Simulation summary

DFT (PBEsol) run on cubic ordered RbCl0.25Br0.75 [No. 221], under uniaxial strain of +2.4% in the [110] direction finished: calculated electronic band gap = 4.30 eV
DFT (PBEsol) run on rhombohedral CsNdO2 [No. 166], at 2 GPa finished: minimum optical phonon frequency ω_min at the Γ point (imaginary modes negative) = 50.87 cm⁻¹